Q: What does r²SCAN give for an In atom (neighbours O at 2.09, 2.13, 2.20 and 2.36 Å; H at 2.02 Å; nearest metal Ga at 3.01 Å; 1.76 Å from the defect) with the most spin in its sphere at an O vacancy holding one H (charge 0; as H on metal; the missing O was bonded to 3 In; nearest metals In at 1.8 Å, In at 2.0 Å, In at 2.2 Å, Zn at 3.1 Å and Zn at 3.3 Å) in low-density amorphous InGaZnO₄ (4.75 g/cm³) (remark: not checked against measurements; a learned potential made the glass; it may ionize in a larger cell; this method's Ga and In couplings were 30 to 70% too small in two measured radicals; the isotropic part lacks core polarization; this form is never the stable one in HSE06)?
A: The isotropic ¹¹⁵In HFCC is 2624 MHz, the ¹¹⁵In A-tensor principal value (smallest by absolute value) is 2563 MHz, the principal value of A(¹¹⁵In) with the second-largest magnitude is 2565 MHz and the principal hyperfine parameter Aii of ¹¹⁵In (largest in magnitude) is 2745 MHz.